Calculated properties

cyclo[C(CH2)CHCHCHCH](ads) + O(ads) → cyclo[C(CH)CHCHCHCH](ads) + OH(ads) on Ru(0001) by optB88-vdW//rev-vdW-DF2 (remark: not checked against measurements) => reaction energy with each species adsorbed separately 1.00 eV
Mo(110) + 3.6 Cl nm⁻² (terrace), etch step *MoO2Cl + *Cl → MoO2Cl2(g) (the Mo is an adatom, and takes Cl from the terrace), surface area of 1.12 nm² per cell by r²SCAN+rVV10 (remark: not checked against measurements) => ΔEr for forming the separated products 6.01 eV, surface reaction energy before product desorption 0.64 eV, energy to desorb the gaseous product 5.37 eV, reaction energy to the adsorbed product in its most stable configuration found 0.44 eV, E_des of the product from its lowest-energy adsorbed state found 5.57 eV